Calculated properties

* gaseous V(NtBu)H3⁺, doublet, rearranged, cation of: (tert-butylimido)trihydridovanadium: ωB97X-D3(BJ) (remark: lacks the spin-orbit correction) Hirshfeld charge of the vanadium atom 0.59 e, integrated spin density on the V atom (Hirshfeld partitioning) 1.00
* gaseous V(NtBu)Cl3, name: (tert-butylimido)trichlorovanadium: ωB97X-D3(BJ) Hirshfeld charge of the vanadium atom 0.37 e, Hirshfeld charge on the NtBu ligand 0.06 e, q_Hirshfeld per Cl atom -0.14 e
* gaseous V(NHMe)4⁺, singlet, cation of: tetrakis(methylamido)vanadium: ωB97X-D3(BJ) Hirshfeld charge of the vanadium atom 0.55 e, least positive Hirshfeld charge on one methylamido ligand 0.09 e, most positive Hirshfeld charge on one methylamido ligand 0.14 e